Computed values

r2SCAN+rVV10 run on orthorhombic Y3TaO7 (010) grown on orthorhombic CdP2 (100) finished: work of separation = 0.69 J/m², shortest nearest-neighbour distance across the interface = 2.15 Å, interfacial dipole energy = -0.04 eV
r2SCAN with HSE06 band edges run on Nb2Se3 on top of Cd2SeTe (110) (remark: this method failed its lab check) finished: n-type Schottky barrier height = 0.32 eV, p-type Schottky barrier height = 0.78 eV
dielectric-dependent PBE0 run on a-Sc0.6Tb0.4O1.5–Si interface (remark: a learned potential made the glass; this method failed its lab check; 4f levels left out) finished: calculated gate dielectric bandgap = 5.609 eV
DFT (r2SCAN) run on TaIr on top of diamond (111) finished: interfacial energy σ = 3.65 J/m²
r2SCAN+rVV10 run on bilayer with PtSSe on top of W0.25Mo0.75Te2 finished: E_b = 15.77 meV/Å^2, vertical distance between the layers = 3.686 Å, interface dipole potential step = 0.053 eV
r2SCAN+rVV10 run on I-42d ZnGeP2(101) on I-42d CuInS2(101), fit 2 (remark: this method missed its lab check) finished: VBM of ZnGeP2 relative to CuInS2 = 0.00 eV, CBM of ZnGeP2 relative to CuInS2 = 1.05 eV
r2SCAN+rVV10 run on cubic TiN (100) grown on Cu3Au-type VIr3 (100) finished: work of separation = 3.20 J/m², shortest nearest-neighbour distance across the interface = 2.03 Å, ΔΦ (TiN relative to VIr3) = -2.43 eV
r2SCAN+rVV10 with HSE06 band edges run on orthorhombic Ba2PdF6 (100)/tetragonal CdZnTe2 (001) [zincblende (100)] heterojunction finished: VBM of Ba2PdF6 relative to CdZnTe2 = -3.07 eV, CBM of Ba2PdF6 relative to CdZnTe2 = -0.57 eV
DFT (r2SCAN) run on NbO on top of diamond (001) finished: interfacial energy σ = 1.99 J/m²
DFT (r2SCAN) run on TiAl on BP(110) finished: interfacial energy σ = 0.91 J/m²
r2SCAN with HSE06 band edges run on Cr3Ag on top of a-Al2O3 (remark: a learned potential made the glass; doubtful) finished: p-type Schottky barrier height = 4.258 eV
r2SCAN+rVV10 with HSE06 band edges run on Ti (10-11) contact to ML WSe2 (remark: this method failed a lab check: a barrier's change between two contacts, against spectra) finished: n-type Schottky barrier height = 0.762 eV, p-type Schottky barrier height = 0.987 eV
hybrid DFT (HSE06) run on B3 AlSb (100)/chalcopyrite-type ZnSnSb2 (100) heterojunction, coincidence cell 3 (remark: not checked against measurements) finished: VBM of AlSb relative to ZnSnSb2 = -0.55 eV, CBM of AlSb relative to ZnSnSb2 = 0.64 eV
r2SCAN+rVV10 run on P63/mmc Na3Sb(10-10) on Pnma SrCaSi(001) finished: work of separation = 0.62 J/m², shortest nearest-neighbour distance across the interface = 3.03 Å, interfacial dipole energy = -0.34 eV
r2SCAN+rVV10 with HSE06 band edges run on monoclinic BaBiO3 (111)/rhombohedral B6As (10-11) heterojunction finished: VBM of BaBiO3 relative to B6As = 0.32 eV, CBM of BaBiO3 relative to B6As = -2.48 eV
HSE06 + SOC run on Ga0.3125Al0.6875N/Ga0.5Al0.5N heterojunction grown on GaN(0001) finished: CBM of Ga0.5Al0.5N relative to Ga0.3125Al0.6875N = -0.246 eV, calculated bandgap of Ga0.3125Al0.6875N = 4.447 eV, calculated bandgap of Ga0.5Al0.5N = 4.121 eV
r2SCAN+rVV10 with HSE06 band edges run on cubic CdS (110)/tetragonal AlInAs2 (112) [zincblende (110)] heterojunction, coincidence cell 2 (remark: not checked against measurements) finished: VBM of CdS relative to AlInAs2 = -1.27 eV, CBM of CdS relative to AlInAs2 = -0.55 eV
r2SCAN with HSE06 band edges run on Dy on Ga2AsP(001) (remark: this method failed a lab check: a barrier's change between two contacts on one III–V crystal; this method failed a lab check: a barrier's change between two nitrides or other such compounds on Si or Ge; 4f levels left out) finished: n-type Schottky barrier height = 0.81 eV, p-type Schottky barrier height = 1.00 eV
DFT (r2SCAN) run on YAu on top of 6H-SiC (0001) finished: interfacial energy σ = 1.28 J/m²
DFT (r2SCAN) run on largely disordered Pb3Al on top of a-Al2O3, with 4.5 interfacial O atoms per nm² (remark: a learned potential made the glass) finished: work function Φ of the detached electrode = 4.911 eV
r2SCAN+rVV10 run on hexagonal Co (0001) grown on hexagonal MoTe2 (0001) (remark: this method failed a lab check: work of separation) finished: work of separation = 1.19 J/m²
DFT (r2SCAN) run on V3Mn on top of a-ZrO2 (remark: a learned potential made the glass; this method failed a lab check: effective work function on HfO₂) finished: effective work function of the metal on the dielectric = 3.935 eV
r2SCAN+rVV10 with HSE06 band edges run on tetragonal TiSb2 (110)/SiO2 (101) (P41212) (remark: this method failed a lab check: a barrier's change between two metals on one substrate) finished: n-type Schottky barrier height = 2.84 eV, p-type Schottky barrier height = 4.71 eV
r2SCAN+rVV10 run on H-phase Ti2AlN (0001) grown on orthorhombic RuP2 (001) (remark: this method failed a lab check: work of separation) finished: work of separation = 5.08 J/m²